DFT results

K2MoO2S2 in C2/c by r2SCAN+rVV10 -> elastic constant C44 11.9 GPa, elastic constant C55 5.7 GPa, elastic constant C66 9.1 GPa, elastic constant C15 5.5 GPa, elastic constant C25 0.9 GPa, elastic constant C35 0.5 GPa
LaPdScSe3 in P21/m by HSE06 -> calculated minimum vertical gap between the valence and conduction bands 0.33 eV, calculated energy gap including spin-orbit interaction 0.21 eV, calculated direct gap Eg,dir with spin-orbit coupling included 0.33 eV